First-principles data

I migration by the interstitial mechanism in TiAl3 [I4/mmm] (at rest I takes a site of Al and pushes that atom out) was studied in PBEsol on rescaled r2SCAN geometries (remark: not checked against measurements; the lowest interstitial has a host atom off its site, which may take a high barrier to reach; a lower, broken-up form of the interstitial isn't counted; the small cell strains the saddle, raising its energy; a lower path may have been missed; reaching this path from the most stable site may cost more), where its migration barrier for diffusion in three dimensions (without zero-point energy) equals 2.25 eV and its migration barrier for diffusion in three dimensions (with zero-point energy from r2SCAN) equals 2.24 eV.

The band of the O-H stretch of OH bonded to Si and Zr (one mode per cell) at the reacting site after the step Zr-O-H* + Hf(NMe2)4 → Zr-O-Hf(NMe2)3* + HNMe2 (earlier: ZrCl4 binds at O-H and loses Cl as HCl, then H2O replaces the grafted group's Cl with OH, releasing HCl (three times)) on (101)-oriented alpha-cristobalite SiO₂ with 4.9 Q3 Si-OH surface sites per nm² (1.6 nm² cell) was studied in rev-vdW-DF2 (remark: such values missed their lab check in r2SCAN+rVV10; the product may have lower forms), where its harmonic wavenumber equals 3499 cm-1.

Within HISS, V_O + H near the interface of o-Hf₀.₅Zr₀.₅O₂(100) on amorphous SiO₂ (0.3 Å into the orthorhombic Hf0.5Zr0.5O2 from interface 2) (remark: one site in one model; shallow levels aren't counted; the passivant doesn't stay bonded at the defect; a nearby site is lower; a lower state of another sort isn't counted; includes a wider rearrangement of the stack; its depth differs with its charge) is found to have a stable charge with the Fermi level at the VBM of orthorhombic Hf0.5Zr0.5O2 of 3 e and a stable charge with the Fermi level at the CBM of orthorhombic Hf0.5Zr0.5O2 of 1 e.

Within LDA, zincblende ZnO with 4.17% Co cation substitution (stress-free, one quasi-random Zn46Co2O48 cell) (remark: not checked against measurements) is found to have a lattice constant a of 4.489 Å.

the second transition state in the aqueous oxidation of the Si-H bond of SiH-H on an edge of a ten-atom cage cut from silicon and capped with H, as on a (100) face (a cluster model of silicon) by ClO⁻ (3 further explicit waters, etchant at 1 mol/L, multistep oxidation; at this point: H-O forms, Si-H breaks and O-Cl breaks) was studied in B3LYP-D4/C-PCM, where its Si-H distance (bond to the leaving group) equals 1.572 Å and its magnitude of the imaginary frequency equals 442 cm-1.

An ordered monolayer of the carboxylic acid C7H5F9O2 (R-COOH → RCOO* + ½ H2, R = 1H,1H,2H,2H-perfluorohexyl) on bare Ni(111) substrate (2.4 molecules per nm², 1 per cell) was studied in r2SCAN+rVV10 on rev-vdW-DF2 geometries (remark: not checked against measurements; uncertain by about 0.2 μB), where its change in the ferromagnetic slab's spin moment on coating equals -0.2 μB per molecule.

Within r2SCAN with half a core hole, an O atom (neighbours In at 2.09 Å (which has 6 O), In at 2.10 Å (6 O), In at 2.23 Å (6 O)) in amorphous In-Ga-Zn oxide (In:Ga:Zn = 5:1:6) (defect-free, quenched sample 6, 1 eV broadening, energy scale calibrated to ZnO's measured peak) (remark: not checked against measurements; a learned potential made the glass) is found to have a peak cross-section of the O K-edge absorption (1st of 4 peaks) of 1.09 Mb, a peak cross-section of the O K-edge absorption (2nd of 4 peaks) of 0.75 Mb, a peak cross-section of the O K-edge absorption (3rd of 4 peaks) of 1.01 Mb and a peak cross-section of the O K-edge absorption (4th of 4 peaks) of 0.46 Mb.

Within one-shot HSE06 on r2SCAN+rVV10 orbitals and geometries, an unsupported (100)-oriented slab of 6 cation layers from the P42/mnm body-centred tetragonal polymorph of GaN (indexed on a 5.5 × 5.5 × 3.2 Å cell, 2×1 cell, with 4 H2O taken up on each face per 35 Å² cell) (remark: not checked against measurements; sensitive to the arrangement of H) is found to have a change in ionisation energy from the bare film (from the bulk band edge, mean of both faces) of -1.52 eV.

Within HSE06 on r2SCAN geometries, an H atom (neighbours Ga at 1.71 Å (which has 4 O), In at 1.80 Å (4 O); nearest O at 2.25 and 2.37 Å) at interstitial H (charge -1; as H on metal; nearest metals Ga at 1.7 Å, In at 1.8 Å, Ga at 2.3 Å, In at 2.8 Å and Ga at 3.6 Å) in amorphous ternary oxide containing indium and gallium in a mole ratio of 1 to 5 (remark: such values missed their lab check, which had only other elements; a learned potential made the glass; usually not the lowest form at this charge) is found to have a quadrupole coupling C_Q of ²H of 0.076 MHz and a field-gradient asymmetry η of 0.28.

planar-constrained hexagonal h-AlN with 8.33% of the cations replaced by Y (clamped to the wurtzite phase's (0001) plane at +2% biaxial strain, one quasi-random Al44Y4N48 cell) was studied in r2SCAN (remark: not checked against measurements), where its energy relative to the wurtzite film equals 277.2 meV per formula unit.

Within r2SCAN, an O atom (bonded to 4 Ga; 3.78 Å from the defect) at an O vacancy with one H 2.4 Å away (charge -1; as H on metal; the missing O was bonded to 3 Ga; the metals nearest to the vacant site are Ga at 1.5 Å, Ga at 1.7 Å, Ga at 2.1 Å, Ga at 3.1 Å and Zn at 3.4 Å) in amorphous ternary oxide containing gallium and zinc in a mole ratio of 5 to 1 (remark: such values missed their lab check; a learned potential made the glass; metals trap two of the electrons) is found to have a quadrupole coupling C_Q of ¹⁷O of -1.52 MHz and a field-gradient asymmetry η of 0.50.

Within HSE06, an O vacancy near the interfaces of Hf₀.₅Zr₀.₅O₂ over SiO₂ on Si(001) (1.7 Å into the amorphous Hf0.5Zr0.5O2 from interface 2, the first interface of SiO2 with Hf0.5Zr0.5O2, at a site bonded to 3 Hf) (remark: one site in one model; this method missed its lab check) is found to have an isotropic Hf-177 hyperfine coupling of the atom with the most spin (charge state +1) of 163.0 MHz.